We ran DFT-r2SCAN on Ag substituting for Au in TiAu4 [C2/m] (1 in 24) (remark: doubtful) and found that its average DOS within approximately ±0.4 eV of the Fermi level is 0.451 states/eV per atom.
When WZ AlAs(11-20) surface (4.0 Å slab) is calculated with PBE0@PBE, the E_vac − E_CBM is 3.08 eV. When AlAs (F-43m) is measured, the electron affinity is 3.5 eV (approximate value).
When zincblende HfC(110) surface (10.7 Å slab) is calculated with DFT-PBE, the E_surf is 1.96 J m⁻². Measurements on HfC (phase not stated) find a mean surface energy of 2.13 J/m² (1723 K, multiphase equilibrium).
When a neutral Ga-on-Pd antisite defect in cubic Pd3Ga7 [Im-3m, cubic] (40 atoms/cell) is calculated with DFT-PBEsol, the average DOS within approximately ±0.4 eV of the Fermi level is 0.214 states/eV per atom.
When a neutral C monovacancy (site 1 of 2) in trigonal Si2CGe [P3m1, trigonal] (32 atoms/cell) is calculated with DFT-PBE, the avg. 1NN radial relaxation around the defect (+ outward, − inward) is -0.281 Å and the maximum host-atom displacement Δr_max is 1.438 Å.
We ran DFT-PBEsol on c-BP and found that its a is 4.521 Å, its crystallographic density D_x is 3.004 g/cm^3, its average nearest-neighbor distance is 1.957 Å and its minimum interatomic distance is 1.957 Å. When it is measured, a = 4.537 Å (zinc blende) and the density is 2.9 g/cm³.
We ran HSE06@PBE on hexagonal ordered Ge0.75Si0.25(10-10) surface [P63mc, hexagonal] (hydrogen-terminated film, 3.5 Å thick) and found that its E_vac − E_VBM is 5.32 eV.
We ran DFT-PBE on WMoTe4 [P21/m] and found that its average DOS within approximately ±0.4 eV of the Fermi level is 0.330 states/eV per atom.